NbMoS2Se2 in P-6m2, neutral Se-on-Mo antisite, 24-atom cell / PBE / N(E) within ~0.4 eV of E_F 0.567 states/eV per atom